Simulation summary

At the HSE06 level, interstitial C near the interface of SiO2 on 4H-SiC(1-100) (0.9 Å into the 4H-SiC from interface 1, bonded to 3 C at charge +2, bonded to 3 C + 1 Si at charge -4) (remark: one site in one model; includes a wider rearrangement of the stack; the defect moves or rebonds away from this site; this method missed its lab check) shows a (+2/+1) charge transition level above the VBM of 4H-SiC of 0.54 eV, a depth of the +2/+1 charge transition level below the conduction band edge of 4H-SiC of 2.59 eV, a thermodynamic transition level ε(+2/+1) relative to the valence band maximum of amorphous SiO<sub>2</sub> of 2.69 eV, a depth of the (+2/+1) defect level below the conduction band edge of amorphous SiO<sub>2</sub> of 4.78 eV, a (+1/0) charge transition level above the VBM of 4H-SiC of 1.58 eV and a depth of the +1/0 charge transition level below the conduction band edge of 4H-SiC of 1.55 eV.